Calculated properties

With DFT-r2SCAN, we obtain for the Al 2p core level of alpha-Al2O3 (reference: aluminium, in space group 225) a binding energy E_B (E_VBM = 0) of 71.88 eV, a core-level binding energy shift of -0.82 eV, a core-level binding energy shift due to initial-state effects of -3.31 eV and a core-level shift due to final-state effects of 2.49 eV.
With r2SCAN + SOC, we obtain for holes in monoclinic Ba1 N4 Ta2 in Cc, No. 9 a thermoelectric power (TEP) at 600 K with doping of 1e+18 per cubic centimetre of 744 μV K⁻¹, a thermoelectric power (TEP) at 600 K with doping of 1e+19 per cubic centimetre of 546 μV K⁻¹, a thermoelectric power (TEP) at 600 K with doping of 1e+20 per cubic centimetre of 349 μV K⁻¹ and a thermoelectric power (TEP) at 600 K with doping of 1e+21 per cubic centimetre of 159 μV K⁻¹.